Simulation summary

(310) Zn2AlO2N surface in Cmc2_1, #36, ZnO-terminated, with ZnAlON beneath
functional: r2SCAN
outer atoms move out from slab middle (O): 0.08 Å
outer atoms move out from slab middle (Zn): -0.23 Å

(001) C5H16Cl2MgO9P2 surface in P-1, #2, H-terminated, with a half-occupied layer of H and H beneath
functional: r2SCAN+rVV10
outer atoms move out from slab middle (H): -0.11 Å

(110) BiCrO4F surface in C2/m, #12, terminated by a half-occupied layer of O, with a half-occupied layer of O and Cr beneath
functional: r2SCAN
outer atoms move out from slab middle (O): -0.03 Å

(10-10) hexagonal tantalum diboride surface, terminated by a half-occupied layer of Ta, with B beneath
functional: r2SCAN
outer atoms move out from slab middle (Ta): -0.22 Å

CaSb10O10S6 in C2/c, (001) surface, ending in O over S
functional: r2SCAN
outer atoms move out from slab middle (O): 0.03 Å

Ce2NiGa10 in I4/mmm, (107) surface, ending in Ga over 2 Ga
functional: r2SCAN
outer atoms move out from slab middle (Ga): -0.49 Å

(0001) 6H-Ba4Ta2O9 surface in P6_3/m, #176, terminated by a half-occupied layer of Ba, with 3 O beneath
functional: r2SCAN
outer atoms move out from slab middle (Ba): -0.31 Å

La3Se4 in I-43d, (100) surface, ending in half a plane of La over 2 Se
functional: r2SCAN+rVV10
outer atoms move out from slab middle (La): -0.29 Å

(01-12) AgCoS2 surface in R-3m, #166, S-terminated, with AgCo beneath
functional: r2SCAN
outer atoms move out from slab middle (S): -0.15 Å

TlCuSe in P4/nmm, (101) surface, ending in Se over Cu
functional: r2SCAN+rVV10
outer atoms move out from slab middle (Se): -0.05 Å

Rb2SiF6 in Fm-3m, (110) surface, ending in 2 F over Rb2SiF2
functional: r2SCAN
outer atoms move out from slab middle (F): -0.10 Å

Ag3PSe4 in Pmn21, (010) surface, ending in 2 Se over 2 Ag
functional: r2SCAN
outer atoms move out from slab middle (Se): 0.05 Å

(101) Cs3CoBr5 surface in I4/mcm, #140, terminated by a half-occupied layer of Br, with Br and Cs beneath
functional: r2SCAN+U+rVV10
outer atoms move out from slab middle (Br): -0.17 Å

(100) C14H14CuN4O8 surface in P-1, #2, terminated by H (out of OH), with a half-occupied layer of H, a half-occupied layer of C, C, a half-occupied layer of H, a half-occupied layer of H, N, N, a half-occupied layer of C, C, C, a half-occupied layer of H, H, O (out of OH) and CO beneath
functional: r2SCAN+rVV10
outer atoms move out from slab middle (H): -0.18 Å

(111) spinel ZnSc2O4 surface, terminated by a half-occupied layer of Sc, with Zn beneath
functional: r2SCAN
outer atoms move out from slab middle (Sc): -0.14 Å

petedunnite (CaZnSi2O6) in C2/c, (010) surface, ending in half a plane of O over Ca
functional: r2SCAN
outer atoms move out from slab middle (O): -0.01 Å